DFT results

Calculations on RbMnZnAs₂ [Pnma] with r²SCAN yield a volume of 23 Å³ per atom.

Calculations on BiCuO₂ [P2₁/m] with r2SCAN+U+rVV10 yield a volume of 16 Å³ per atom.

With GGA-PBEsol, we obtain for WPtAg [P4/nmm] a volume of 16 Å³ per atom.

With r²SCAN, we obtain for Al₅Ge [Cmmm] a volume of 16 Å³ per atom.